First-principles data

ωB97X-D3(BJ) predicts that gaseous LaCl3⁻ (doublet, anion of: lanthanum trichloride) has a vibrational zero-point energy of 0.064 eV.
ωB97X-D3(BJ) gives gaseous SiMe(OMe)3 (name: trimethoxy(methyl)silane) a vibrational zero-point energy of 4.527 eV.
ωB97X-D3(BJ) gives gaseous Cp⁻ (singlet, anion of: cyclopentadienyl radical) a vibrational zero-point energy of 2.140 eV.
ωB97X-D3(BJ) gives gaseous AsH(CF3) (name: hydrido(trifluoromethyl)arsenic) a vibrational zero-point energy of 0.574 eV, a lowest harmonic vibrational frequency of 167 cm⁻¹ and a highest harmonic vibrational frequency of 2260 cm⁻¹.
ωB97X-D3(BJ) gives gaseous SiClBr (name: bromochlorosilylene) a vibrational zero-point energy of 0.070 eV.
ωB97X-D3(BJ) gives gaseous InF3(PMe3) (name: trifluoro(trimethylphosphine)indium) a vibrational zero-point energy of 3.278 eV.
ωB97X-D3(BJ) predicts that gaseous SiHFBrI⁻ (doublet, anion of: bromofluoroiodosilane) has a vibrational zero-point energy of 0.336 eV, a lowest harmonic vibrational frequency of 88 cm⁻¹ and a highest harmonic vibrational frequency of 2150 cm⁻¹.
ωB97X-D3(BJ) predicts that gaseous SeCl4⁻ (doublet, anion of: selenium tetrachloride) has a vibrational zero-point energy of 0.111 eV, a lowest harmonic vibrational frequency of 37 cm⁻¹ and a highest harmonic vibrational frequency of 321 cm⁻¹.
ωB97X-D3(BJ) gives gaseous MoF5⁻ (triplet, anion of: molybdenum pentafluoride) a vibrational zero-point energy of 0.270 eV, a lowest harmonic vibrational frequency of 137 cm⁻¹ and a highest harmonic vibrational frequency of 670 cm⁻¹.
ωB97X-D3(BJ) predicts that gaseous CdI (name: cadmium monoiodide) has a vibrational zero-point energy of 0.012 eV and a harmonic wavenumber (ω$_e$) of 192 cm⁻¹.
ωB97X-D3(BJ) gives gaseous Ge(NH2)3⁻ (singlet, anion of: triamidogermanium) a vibrational zero-point energy of 2.066 eV.
ωB97X-D3(BJ) gives gaseous MoH6⁺ (doublet, rearranged, cation of: molybdenum hexahydride) a vibrational zero-point energy of 1.254 eV, a lowest harmonic vibrational frequency of 321 cm⁻¹ and a highest harmonic vibrational frequency of 2667 cm⁻¹.
ωB97X-D3(BJ) gives gaseous W(C6H6)⁺ (doublet, cation of: (benzene)tungsten) a vibrational zero-point energy of 2.790 eV.
ωB97X-D3(BJ) predicts that gaseous InCl2(NC4H8) (name: dichloro(pyrrolidino)indium) has a vibrational zero-point energy of 3.322 eV.
ωB97X-D3(BJ) gives gaseous YBr2⁻ (singlet, anion of: yttrium dibromide) a vibrational zero-point energy of 0.030 eV.
ωB97X-D3(BJ) gives gaseous MnOBr⁺ (sextet, rearranged, cation of: bromooxomanganese) a vibrational zero-point energy of 0.090 eV.
ωB97X-D3(BJ) predicts that gaseous SnMe3(dmae)⁺ (doublet, cation of: (2-dimethylaminoethoxo)trimethyltin) has a vibrational zero-point energy of 6.868 eV.
ωB97X-D3(BJ) predicts that gaseous Sb(vinyl)3 (name: trivinylantimony) has a vibrational zero-point energy of 3.449 eV.
ωB97X-D3(BJ) predicts that gaseous IrCp(CO)(OH2)⁺ (doublet, cation of: aqua(carbonyl)(cyclopentadienyl)iridium) has a vibrational zero-point energy of 3.236 eV.
ωB97X-D3(BJ) gives gaseous GaMe(dmae)⁻ (singlet, anion of: (2-dimethylaminoethoxo)(methyl)gallium) a vibrational zero-point energy of 4.850 eV.
ωB97X-D3(BJ) predicts that gaseous BH3(thf)⁻ (doublet, in loosely held pieces, anion of: trihydrido(tetrahydrofuran)boron) (remark: the ion is at best metastable) has a vibrational zero-point energy of 3.889 eV.
ωB97X-D3(BJ) gives gaseous WS2⁻ (quartet, anion of: tungsten disulfide) a vibrational zero-point energy of 0.068 eV.
ωB97X-D3(BJ) gives gaseous LaCl⁻ (doublet, anion of: lanthanum monochloride) a vibrational zero-point energy of 0.018 eV and a harmonic wavenumber (ω$_e$) of 289 cm⁻¹.
ωB97X-D3(BJ) predicts that gaseous Hf(NMe2)2(OiPr) (name: bis(dimethylamido)(isopropoxo)hafnium) has a vibrational zero-point energy of 7.115 eV.
ωB97X-D3(BJ) predicts that gaseous FeOCl (name: chlorooxoiron) (remark: a ground state's spin is unsure) has a vibrational zero-point energy of 0.091 eV.
ωB97X-D3(BJ) predicts that gaseous PCl2(SMe) (name: dichloro(methanethiolato)phosphine) has a vibrational zero-point energy of 1.191 eV, a lowest harmonic vibrational frequency of 77 cm⁻¹ and a highest harmonic vibrational frequency of 3194 cm⁻¹.
ωB97X-D3(BJ) predicts that gaseous i-Si4H10⁻ (doublet, anion of: isotetrasilane) has a vibrational zero-point energy of 2.191 eV.
ωB97X-D3(BJ) gives gaseous Sb(CF3)⁻ (doublet, anion of: (trifluoromethyl)antimony) a vibrational zero-point energy of 0.335 eV, a lowest harmonic vibrational frequency of 109 cm⁻¹ and a highest harmonic vibrational frequency of 1108 cm⁻¹.
ωB97X-D3(BJ) gives gaseous SeHMe⁺ (doublet, cation of: hydrido(methyl)selenium) a vibrational zero-point energy of 1.206 eV, a lowest harmonic vibrational frequency of 198 cm⁻¹ and a highest harmonic vibrational frequency of 3209 cm⁻¹.
ωB97X-D3(BJ) gives gaseous Mo(CO)4(CNMe)⁺ (doublet, cation of: tetracarbonyl(methyl isocyanide)molybdenum) a vibrational zero-point energy of 2.187 eV.
ωB97X-D3(BJ) gives gaseous GeMe(NMe2)⁻ (doublet, anion of: (dimethylamido)(methyl)germanium) a vibrational zero-point energy of 3.165 eV.
ωB97X-D3(BJ) gives gaseous WF4⁻ (doublet, anion of: tungsten tetrafluoride) a vibrational zero-point energy of 0.191 eV, a lowest harmonic vibrational frequency of 125 cm⁻¹ and a highest harmonic vibrational frequency of 646 cm⁻¹.